DFT results

Within DFT-PBEsol, CrPd₂Ag (P4/mmm) is found to have a Poisson's ratio (Hill average) of 0.307, a longitudinal speed of sound in a polycrystal of 4.948 km/s, a transverse speed of sound in a polycrystal of 2.610 km/s and an elastic Debye temperature of 354.0 K. Within DFT-r2SCAN, Zr₃NbN (Pm3̄m) is found to have a Poisson's ratio (Hill average) of 0.276, a longitudinal speed of sound in a polycrystal of 6.188 km/s, a transverse speed of sound in a polycrystal of 3.440 km/s and an elastic Debye temperature of 433.4 K. Within DFT-PBEsol, ZrCu4Ga (F-43m) is found to have a Poisson's ratio (Hill average) of 0.427. Within vdW-DF3-opt2, 2H-niobium diselenide is found to have a Poisson's ratio (Hill average) of 0.305. CaSiSe₃ (Pm3̄m) was studied in GAM, where its Poisson's ratio (Hill average) equals 0.305, its longitudinal speed of sound in a polycrystal equals 4.379 km/s, its transverse speed of sound in a polycrystal equals 2.319 km/s and its elastic Debye temperature equals 267.2 K. Within DFT-HSE06, W2CrMn (Fm-3m) is found to have a Poisson's ratio (Hill average) of 0.282, a longitudinal speed of sound in a polycrystal of 5.970 km/s, a transverse speed of sound in a polycrystal of 3.291 km/s and an elastic Debye temperature of 460.3 K. Within DFT-PBEsol, Ti₇AlN₂ (Fm3̄m) is found to have a Poisson's ratio (Hill average) of 0.295, a longitudinal speed of sound in a polycrystal of 7.798 km/s, a transverse speed of sound in a polycrystal of 4.205 km/s and an elastic Debye temperature of 581.8 K. CsVN₂ (Fd3̄m) was studied in DFT-PBEsol, where its Poisson's ratio (Hill average) equals 0.324, its longitudinal speed of sound in a polycrystal equals 5.915 km/s, its transverse speed of sound in a polycrystal equals 3.016 km/s and its elastic Debye temperature equals 385.4 K.